First-principles data

We ran hybrid DFT (HSE06) on Si-alloyed polar Pca2₁ Hf0.25Zr0.75O2 with Si on 6.25% of cation sites (unstressed, disorder represented by a single Zr23Hf7Si2O64 quasirandom cell) (remark: not checked against measurements; the polar phase is strongly distorted; a more distorted form of the stress-free polar phase is lower) and found that its calculated band gap (counting any defect levels) is 5.63 eV.
When the antipolar Pbca phase of HfO2 with Nd substituted on 6.25% of the cation sites and 1.56% of the O sites vacant for charge compensation (0% biaxial strain relative to the polar phase's (111) plane, lowest-energy orientation for this phase, one Hf30Nd2O63 SQS cell) is calculated with HSE06 on r2SCAN+rVV10 geometries (remark: not checked against measurements; 4f levels left out), the calculated band gap (counting any defect levels) is 5.11 eV.
We ran HSE06 on r2SCAN+rVV10 geometries on the antipolar Pbca phase of HfO2 with Tm substituted on 12.5% of the cation sites and 3.12% of the O sites vacant for charge compensation (unstressed, disorder represented by a single Hf28Tm4O62 quasirandom cell) (remark: not checked against measurements; 4f levels left out) and found that its calculated band gap (counting any defect levels) is 5.46 eV.
When an AbbA CbbC In2SSe homobilayer of GaSe-type layers, sequence Se-In-In-S / S-In-In-Se from the bottom up (stacking listed bottom to top, anions in uppercase) is calculated with optB86b-vdW (remark: not checked against measurements), the calculated band gap is 1.17 eV.
When ZrO2:Zn (3.12 cat%) in the monoclinic P21/c phase with compensating V_O on 1.56% of sites (+2% biaxial strain relative to the polar phase's (001) plane, lowest-energy orientation for this phase, one Zr31ZnO63 SQS cell) is calculated with HSE06 on r2SCAN+rVV10 geometries (remark: not checked against measurements), the calculated band gap (counting any defect levels) is 5.28 eV.
We ran HSE06 on r2SCAN+rVV10 geometries on polar orthorhombic (Pca21) ZrO2 with La on 3.12% of the cation sites and V on 3.12% of the cation sites (stress-free, one quasi-random Zr30LaVO64 cell, uniform polarization reversal through the tetragonal structure) and found that its calculated band gap (at the transition state) is 3.64 eV.
We ran HSE06 on r2SCAN+rVV10 geometries on Gd-substituted polar orthorhombic HfO2 with Gd on 12.5% of cation sites and 3.12% of the O sites vacant to compensate it ((111) film, ε_xx = ε_yy = 0%, single SQS cell (Hf28Gd4O62)) (remark: not checked against measurements; 4f levels left out) and found that its calculated band gap (counting any defect levels) is 5.38 eV.
We ran HSE06 on r2SCAN+rVV10 geometries on tetragonal (P42/nmc) Hf0.5Zr0.5O2 with uncompensated vacancies on 3.12% of the O sites (clamped to the polar phase's (001) plane at -2% biaxial strain, in its own lowest orientation, one quasi-random Hf16Zr16O62 cell) (remark: not checked against measurements) and found that its calculated band gap (counting any defect levels) is 1.93 eV.
We ran DFT-PBEsol on AlN:Y (33.3 cat%), layered hexagonal structure with the layers fixed flat (film constrained in plane to the (0001) net of the wurtzite phase, equibiaxial strain 0%, alloy modeled by one Al32Y16N48 SQS) (remark: the same calculation in HSE06 missed its lab check) and found that its calculated band gap (counting any defect levels) is 1.53 eV.
We ran hybrid DFT (HSE06) on monoclinic ZrO2, space group P21/c, with Ge on 3.12% and Ce on 3.12% of cation sites (unstressed, disorder represented by a single Zr30GeCeO64 quasirandom cell) (remark: not checked against measurements) and found that its calculated band gap (counting any defect levels) is 4.27 eV.
When the antipolar Pbca phase of Hf0.5Zr0.5O2 with Tb substituted on 12.5% of the cation sites and 3.12% of the O sites vacant for charge compensation (unstressed, disorder represented by a single Hf14Zr14Tb4O62 quasirandom cell) is calculated with DFT (r2SCAN) (remark: not checked against measurements; 4f levels left out), the calculated band gap (counting any defect levels) is 4.22 eV.
When tetragonal (P42/nmc) HfO2 with Y on 6.25% of the cation sites and W on 3.12% of the cation sites (stress-free, one quasi-random Hf29Y2WO64 cell) is calculated with r2SCAN+rVV10 (remark: not checked against measurements), the calculated band gap (counting any defect levels) is 3.28 eV.
We ran HSE06 on r2SCAN+rVV10 geometries on t-phase HfO2 (P42/nmc) with 6.25% Lu (cation-site basis) and 1.56% compensating O vacancies (O-site basis) (0% biaxial strain relative to the polar phase's (111) plane, lowest-energy orientation for this phase, one Hf30Lu2O63 SQS cell) (remark: not checked against measurements) and found that its calculated band gap (counting any defect levels) is 6.04 eV.
We ran HSE06 on r2SCAN+rVV10 geometries on Be-substituted polar orthorhombic Hf0.5Zr0.5O2 with Be on 3.12% of cation sites and 1.56% of the O sites vacant to compensate it ((111) film, ε_xx = ε_yy = 0%, single SQS cell (Zr16Hf15BeO63)) (remark: not checked against measurements) and found that its calculated band gap (counting any defect levels) is 5.43 eV.
We ran HSE06 on r2SCAN+rVV10 geometries on a bilayer of PtSSe (S-Pt-Se from the bottom) on ZrS2 in AbC AcB stacking (sites lettered from the bottom, anions in capitals, strained to a common lattice) (remark: not checked against measurements) and found that its calculated band gap is 1.54 eV.
We ran HSE06 on r2SCAN+rVV10 geometries on perovskite BaZrO3 with 1 Mg for Zr and 2 Nb for Zr in 8 formula units (lowest arrangement found, stress-free, space group P4/m) (remark: not checked against measurements; its symmetry isn't settled) and found that its calculated band gap is 4.11 eV.